Calculated properties

WC+SOC gives cubic Au (gold) (Fm3̄m) a N(E) within ~0.2 eV of E_F of 0.302 states/eV per atom and an average v_F of 12.79 10⁵ m/s. PBEsol gives tetragonal Ag₂Cu₂Al (I4mm) an incompressibility of 129 GPa. SevenNet-l3i5 (machine-learned potential) predicts that tetragonal Zr₄CuHg (P4/mmm) has a lowest zone-centre optic mode frequency (negative when imaginary) of 54.45 cm-1. LDA gives the monoclinic ZrTi₂N₃(100) surface (C2/m) (19.6 Å film) a work function of 2.97 eV. HSE06@PBE predicts that the (11-20) surface of GeSnSSe (R3m) (8.0 Å film) has an E_vac − E_CBM of 3.69 eV. PBE predicts that the (001) surface of Ta2WSi6 (C222) (13.1 Å film) (remark: doubtful: it includes the strain energy of another functional's geometry) has a surface energy of 2.17 J m-2. PBEsol gives the (11-20) surface of In3Al2P5 (R3m) (8.2 Å film) an ionization potential (IP) of 5.49 eV. PBE gives a neutral arsenic vacancy in trigonal In₂AsSb (P3m1) (36-atom cell) an average nearest-neighbor outward relaxation at the defect site of -0.202 Å and a maximum host-atom displacement of 1.100 Å.